First-principles data

CaB2SiO6 (space group R-3); MACE-MPA-0 (machine-learned potential); shear modulus (VRH average): 77.57 GPa; E_VRH: 196.8 GPa; elastic stiffness coefficient c11: 364.8 GPa; elastic stiffness coefficient c12: 90.65 GPa; elastic stiffness coefficient c13: 74.02 GPa; elastic stiffness coefficient c33: 163.9 GPa
Y6P3Te2S (space group C2/m); r²SCAN+rVV10; mean atomic volume: 24.5 A^3/atom
ordered ZnSe0.25S0.5Te0.25 (space group Cm); Stillinger-Weber (force field); shear modulus (VRH average): 35.61 GPa; E_VRH: 93.83 GPa; highest Γ-point phonon frequency of the simulation cell: 430.9 cm⁻¹; excess enthalpy over a mechanical mixture of Cm Zn4S3Te and Cm Zn4Se3Te: 7.751 meV per atom; Hill-averaged Poisson ratio: 0.318; polycrystalline longitudinal elastic wave velocity v_l: 5.255 km s⁻¹
Ti8Fe3Ni (space group P422), keeping the Zr8Fe3Ni lattice; GGA-PBEsol; density of states N(E) averaged over approximately E_F ± 0.4 eV: 1.478 states/eV per atom
full-Heusler MnRh2Sb (space group Fm-3m); HSE; mean atomic volume: 15.5 A^3/atom
LaNiPdAs2 (space group I-4m2), +0.5% biaxial strain in the (110) plane; HSE; density of states N(E) averaged over approximately E_F ± 0.2 eV: 0.273 states/eV per atom; E(ε) − E(0): 0.523 meV per atom; avg. in-plane stress (+ = tension): 0.798 GPa
LiLaSe2 (space group P-3m1); LMBJ; m_e*: 1.56 m0
Ca4ZnO5 (space group I4), +1.8% [001]/[110] shear strain; HSE; average nearest-neighbour interatomic distance: 2.241 angstrom; distance from zinc to the closest atom in its first coordination shell: 2.050 angstrom; maximum distance from Zn to its first-shell neighbors: 2.266 angstrom
ordered Nb4Al0.5Ga0.5Ge (space group P422); vdW-DF2; mean atomic volume: 18.2 A^3/atom
ordered Sn0.25Si0.25Ge0.5 (space group C2/m); DFT-LDA; calculated minimum direct band gap: 0.221 eV
Sc3TaO (space group Pm-3m); HSE; density of states N(E) averaged over approximately E_F ± 0.2 eV: 1.110 states/eV per atom
ordered LiGaSe1.5Te0.5 (space group C2); r²SCAN; heat of formation: -0.97 eV atom⁻¹